Simulation summary

Task: estimate the r2SCAN + T-matrix and Boltzmann transport result for Ge at the Si position in 4H-silicon carbide (4H, Si(h) site, neutral defect, directionally averaged) (remark: this method missed its lab check).
Answer: lattice thermal conductivity at 300 K for a defect concentration of 1 × 10¹⁷ cm⁻³ 428 W/(m·K), lattice component of the thermal conductivity at 300 K with 1 × 10¹⁸ defects per cm³ 419 W/(m·K), phonon contribution to the thermal conductivity at 300 K with 1 × 10¹⁹ defects per cm³ 363 W/(m·K), κ_latt(300 K) at a defect concentration of 1×10²⁰ cm⁻³ 223 W/(m·K) and phonon heat conductivity for 1 × 10²¹ defects per cubic centimeter at 300 K 99.9 W/(m·K)

Task: estimate the PBEsol (partly with r2SCAN force constants) + T-matrix and Boltzmann transport result for O at the N position in beta-silicon nitride (site: N 2c (3-fold axis), charge state: -1, 1E20 defects/cc, w/o free-carrier scattering, directional avg.) (remark: the same calculation in r2SCAN missed its lab check on dopants that give free carriers; the defect's scattering is probably a little low; this method makes the pure crystal's conductivity far too high).
Answer: lattice thermal conductivity at 300 K with defect scattering from force-constant changes only 92.9 W/(m·K)

Q: What does PBEsol (partly with r2SCAN force constants) + T-matrix and Boltzmann transport give for Ti on Al's site in wurtzite AlN (space group P63mc) (neutral, 1 unpaired electron, 1e20 defects/cm³) (remark: the same calculation in r2SCAN missed its lab check; leaves out scattering by the defect's spin or reorientation; the force constants are rough; sensitive to a small gap between the defect's levels)?
A: The 300 K lattice thermal conductivity k_⊥c is 145 W/(m·K) and the lattice contribution to the thermal conductivity in the c direction at 300 K is 142 W/(m·K).

Q: What does PBEsol (partly with r2SCAN force constants) + T-matrix and Boltzmann transport give for W at the Zn position in indium gallium zinc oxide (ZnInGaO4) (space group R3m) (ordered cell, q = +4, no phonon-electron scattering, n_def = 1e20 cm⁻³, isotropic average) (remark: the same calculation in r2SCAN missed its lab check on dopants that give free carriers; the defect's scattering is probably a little low; the real, disordered material conducts heat much less well)?
A: The lattice thermal conductivity at 300 K with a boundary scattering length of 20 nm is 3.78 W/(m·K), the lattice thermal conductivity at 300 K with a boundary scattering length of 100 nm is 5.66 W/(m·K) and the lattice thermal conductivity at 300 K with a boundary scattering length of 1000 nm is 9.24 W/(m·K).

Task: estimate the HSE06 (partly with r2SCAN force constants) + T-matrix and Boltzmann transport result for As at the Al position in corundum (aluminum oxide) (charge state +2, free-carrier scattering neglected, defect concentration 1 × 10²⁰ cm⁻³, directionally averaged) (remark: the same calculation in r2SCAN missed its lab check on dopants that give free carriers; the defect's scattering is probably a little low).
Answer: lattice thermal conductivity at 300 K with a boundary scattering length of 20 nm 11.1 W/(m·K), lattice thermal conductivity at 300 K with a boundary scattering length of 100 nm 17.7 W/(m·K) and lattice thermal conductivity at 300 K with a boundary scattering length of 1000 nm 26.1 W/(m·K)

Q: What does HSE06 (partly with r2SCAN force constants) + T-matrix and Boltzmann transport give for O on As's site in cubic BAs (space group F-43m) (charge +1, O relaxed off the site, no free-carrier scattering) (remark: the same calculation in r2SCAN missed its lab check on dopants that give free carriers; rough, as it's largely extrapolated to long waves; from a small supercell, whose images affect the defect strongly)?
A: The phonon heat conductivity for 1 × 10²¹ defects per cubic centimeter at 300 K is 33.9 W/(m·K).

Q: What does r2SCAN + T-matrix and Boltzmann transport give for substitutional In in cubic diamond (carbon) (net charge: +1, unpaired electrons: 2, free-carrier scattering omitted) (remark: this method missed its lab check on dopants that give free carriers; leaves out scattering by the defect's spin or reorientation; rough, as it's largely extrapolated to long waves; rough, as its spin state depends on the k-points)?
A: The phonon heat conductivity for 1 × 10²¹ defects per cubic centimeter at 300 K is 88.3 W/(m·K).

Q: What does r2SCAN + T-matrix and Boltzmann transport give for gallium vacancies in α-gallium nitride (direction-averaged, defect charge -3, carrier-phonon scattering not included) (remark: this method missed its lab check on dopants that give free carriers; the defect's scattering is probably a little low; a lower structure may have been missed; this charge state may not be the stable one)?
A: The lattice thermal conductivity at 300 K for a defect concentration of 1 × 10¹⁷ cm⁻³ is 240 W/(m·K), the lattice component of the thermal conductivity at 300 K with 1 × 10¹⁸ defects per cm³ is 233 W/(m·K), the phonon contribution to the thermal conductivity at 300 K with 1 × 10¹⁹ defects per cm³ is 189 W/(m·K), the κ_latt(300 K) at a defect concentration of 1×10²⁰ cm⁻³ is 89.0 W/(m·K) and the phonon heat conductivity for 1 × 10²¹ defects per cubic centimeter at 300 K is 28.2 W/(m·K).